Q: What does HSE06 give for SnSi$_5$ [I$\bar{4}$m2, no. 119] (ε_[001] = +1.5%, uniaxial)?
A: The computed direct band gap is 0.963 eV.

Q: What does HSE06 give for VPd$_2$ [Immm, no. 71] (ε_[001] = -0.8%, uniaxial)?
A: The minimum optical phonon frequency ω$_{min}$ at the Γ point (imaginary modes negative) is 136.5 cm-1.